Computed values

formula  space group  theory  result  experiment
SnF4  I4/mmm  r2SCAN+rVV10  crystal density 5.11 g/cc; energy relative to competing phases -539 meV/atom; energy of cohesion 4.08 eV per atom  density 4.78 g/cm³ (292 K), cohesive energy 3.69 eV per atom (heats of formation)
Na3Sr3AlP4  P63mc  r2SCAN+rVV10  crystal density 2.88 g/cc; energy relative to competing phases -24 meV/atom; energy of cohesion 3.48 eV per atom  -
KFeAs  P4/nmm  DFT-PBE  crystal density 3.36 g/cc; energy relative to competing phases 25 meV/atom; energy of cohesion 3.20 eV per atom; density of states at the Fermi energy 0.72 per eV per atom  -
YZrSb  I4/mmm  DFT-PBEsol  crystal density 6.86 g/cc; density of states at the Fermi energy 0.92 per eV per atom  -